First-principles data

Rb4MnTeCl4 (space group Cm)
functional: r²SCAN+rVV10
volume per atom: 33.6 A^3/atom

Cu2SnTe3 (space group Imm2)
functional: r²SCAN+rVV10
volume per atom: 28.2 A^3/atom

IrAsTe (space group P2_13)
functional: r²SCAN+rVV10
net spin moment: 0.00 Bohr magnetons per atom

BaAgTeF (space group P4/nmm)
functional: r²SCAN+rVV10
G: 19 GPa
modulus of elasticity in tension: 49 GPa

As2SeS2 (space group P21/c)
functional: r²SCAN+rVV10
net spin moment: 0.00 Bohr magnetons per atom

CaCo2O4 (space group I41/a)
functional: r²SCAN+U
E_form: -1.78 eV/atom

YMgFe2S4 (space group Ima2)
functional: DFT (r2SCAN)
largest atomic magnetic moment: 3.24 Bohr magnetons
saturation magnetisation μ_0M_s: 0.00 T
min(E_non-FM) − EFM: -5 meV per magnetic atom

RbTlBr3 (space group P-1)
functional: hybrid DFT (HSE06)
theoretical direct band gap: 2.91 eV

(NH4)2TcCl6 (space group Fm-3m)
functional: r²SCAN+rVV10
largest atomic magnetic moment: 2.06 Bohr magnetons
saturation magnetisation μ_0M_s: 0.00 T
min(E_non-FM) − EFM: -12 meV per magnetic atom

Zr2Fe3Si4 (space group Cmce)
functional: DFT (r2SCAN)
bulk elastic modulus: 149 GPa

Rb3Lu2CrO6 (space group C2/m)
functional: DFT (r2SCAN)
D_calc: 6.91 g/cm³
energy relative to competing phases: 52 meV per atom
energy of cohesion: 5.22 eV/atom

CuBrCl5 (space group P-1)
functional: DFT-PBE
D_calc: 2.05 g/cm³
energy relative to competing phases: 25 meV per atom
energy of cohesion: 1.96 eV/atom